Calculated properties

According to r²SCAN, Cu$_{7}$Zn$_{4}$Si (P$\bar{1}$) has a ρ of 8.36 g/cm3, a decomposition energy (negative if stable) of 35 meV/atom, a cohesive energy of 3.22 eV per atom and an electronic DOS g(E$_{F}$) of 0.24 per eV per atom.

According to RPBE, the FeRh$_{6}$Ga$_{5}$ (1 0 0) surface (Cmmm) (slab: large) has a DFT-RPBE adsorption energy E$_{ads}$ of H of -0.39 eV, a DFT-RPBE adsorption energy E$_{ads}$ of S of -1.43 eV and a ΔE_H* − ΔE_S* (RPBE) of 1.04 eV.